First-principles data

A Ga atom (bonded to 4 O; 3.59 Å from the defect) at an O vacancy holding two H (charge +2; as one H on metal and a hydroxyl; the missing O was bonded to 2 In, 1 Ga and 1 Zn; nearest metals Ga at 1.9 Å, In at 2.2 Å, In at 2.6 Å, Zn at 2.6 Å and Zn at 3.5 Å) in InGaZnO4 in a low-density amorphous state at 4.75 g/cm³ was studied in HSE06 on r²SCAN geometries (remark: such values missed their lab check; a learned potential made the glass; the sign means little, as η is near 1), where its ⁷¹Ga C_Q equals -20.5 MHz.